crystal & symmetry & system & method & remark & result \\
\hline
SrScIr4 & F-43m & +4.5% biaxial strain in the (001) plane & DFT (PBEsol) & - & DOS near E$_F$ (about ±0.2 eV) 0.791 states/eV per atom; total energy per atom referenced to zero strain 26.66 meV/atom; mean biaxial stress (tension positive) 4.972 GPa \\
Cs2AgInI6 & Fm-3m & - & DFT (PBEsol) & - & volume per atom 40.1 Å3/atom \\
ZrSSe & No. 156 & - & PET-OMat-S+D3(BJ) (machine-learned potential) & - & incompressibility 41 GPa \\
CaAl$_2$HfO$_6$ & No. 123 & cell parameters taken from SrAl$_2$HfO$_6$ & DFT (PBEsol) & - & effective mass of electrons 0.57 m_0 \\
Mn$_4$InFeO$_7$ & No. 194 & - & PBE+U & - & lattice constant a 3.441 Å; c-axis length 34.02 Å \\
Pb2HfTiO6 & I4/m & - & DFT (PBE) & doubtful: it includes the strain energy of another functional's geometry & ΔE$_f$ -2.36 eV per atom \\
layered lithium niobite & - & - & DFT (r2SCAN) & - & computed band gap 1.82 eV \\
MoW3Se8 & - & sheet & DFT (PBEsol) & - & mean nearest-neighbour distance 2.521 Å; geometric thickness (center to center of the outermost atoms) 3.342 Å; lattice constant a 6.543 Å; average nearest-neighbor distance at the 3-coordinate Se site 2.522 Å \\
MgHg$_4$S$_5$ & No. 82 & - & DFT (PBEsol) & - & volume per atom 24.9 Å3/atom \\
CuGa2Al3O8 & Cm & +1.12% shear strain between [001] and [010] & DFT (PBEsol) & doubtful: the cell may not be fully relaxed & total energy per atom referenced to zero strain 0.303 meV/atom; shear stress σ$_s$ 0.805 GPa \\
Co$_2$MoVP$_4$ & No. 187 & - & DFT (PBE) & - & DOS near E$_F$ (about ±0.2 eV) 0.433 states/eV per atom \\
B20 cobalt monogermanide & No. 198 & at 20 GPa & SevenNet-0 (machine-learned potential) & without LO-TO splitting & highest optical phonon frequency at Γ 305 cm^-1 \\